Calculated properties

[harmonic transition-state theory on r2SCAN+rVV10//rev-vdW-DF2] reaction Rh(acac)(cod)* → Rh(CH3C(O)CHC(CH2)O)(cod)* + H* on Rh(211), acac: acetylacetonate, cod: 1,5-cyclooctadiene (remark: the same calculation in rev-vdW-DF2 missed its lab check on barriers; the slab's lower magnetic state isn't used): log10(kf/s⁻¹) at 200 °C = 9.8, log10(kf/s⁻¹) at 300 °C = 10.3, log10(kf/s⁻¹) at 400 °C = 10.7, common logarithm of the rate constant of the back reaction in s⁻¹ per site, at 300 °C and unit coverages = 4.5
[harmonic transition-state theory on r2SCAN+rVV10//rev-vdW-DF2] dissociation of adsorbed Ir(CH2CHCH2)(CO)3 to adsorbed Ir(CH2CHCH2)(CO)2 and CO on the Ir(111) surface with NH preadsorbed at a coverage of 5.6 nm⁻², in-plane cell area 1.61 nm² (remark: the same calculation in rev-vdW-DF2 missed its lab check on clean surfaces' barriers; a bond is so stretched that an adsorbate may be little more than its pieces; a ligand is bound by another atom than usual; the layer rearranges into a higher form than its reference, and a lower one may exist; an adsorbed state may be short-lived; the layer has a lower arrangement that the search missed; the search may have missed a lower arrangement of the layer; may be too fast, as any rise to the separated fragments isn't counted): log10(kf/s⁻¹) at 200 °C = 12.6, log10(kf/s⁻¹) at 300 °C = 12.6, log10(kf/s⁻¹) at 400 °C = 12.6
[harmonic transition-state theory on RPBE//rev-vdW-DF2] the reaction Ru(CH3)Cp(CO)2* → Ru(CH2)Cp(CO)2* + H* on Ru(0001) precovered with 7.5 NH per nm², 1.59 nm² cell (remark: the layer has a lower arrangement that the search missed; may be too fast, as any rise to the separated fragments isn't counted; the reactant is unbound in this method, so this means little): log10(kf/s⁻¹) at 200 °C = 1.3, log10(kf/s⁻¹) at 300 °C = 3.2, log10(kf/s⁻¹) at 400 °C = 4.6
[harmonic transition-state theory on optB88-vdW//rev-vdW-DF2] reaction Mo(PhEt)* + O* → Mo* + cyclo[C(CH2CH3)(O)CHCHCHCHCH]* on Mo(110), PhEt: ethylbenzene (remark: the same calculation in rev-vdW-DF2 missed its lab check on barriers; an adsorbate's ring lies on the surface, and has nearly left its metal; the saddle is only one stage's, and another may be higher; the barrier may be far too high, as the path may not begin at the reactant's lowest pose; DFT didn't follow the whole path): log10 of the forward rate constant in site⁻¹ s⁻¹ at 200 °C and unit coverages = -18.2, log10 of the forward rate constant in site⁻¹ s⁻¹ at 300 °C and unit coverages = -12.9, log10 of the forward rate constant in site⁻¹ s⁻¹ at 400 °C and unit coverages = -9.1
[harmonic transition-state theory on optB88-vdW//rev-vdW-DF2] surface reaction CoH(ads) + H(ads) → Co(ads) + H2(ads) on Co/Si-terminated CoSi2(110) (remark: the same calculation in rev-vdW-DF2 missed its lab check on barriers; only an estimate, as no saddle converged): log10 of the forward rate constant in site⁻¹ s⁻¹ at 200 °C and unit coverages = 9.2, log10 of the forward rate constant in site⁻¹ s⁻¹ at 300 °C and unit coverages = 9.9, log10 of the forward rate constant in site⁻¹ s⁻¹ at 400 °C and unit coverages = 10.4, common logarithm of the rate constant of the back reaction in s⁻¹ per site, at 300 °C and unit coverages = 9.7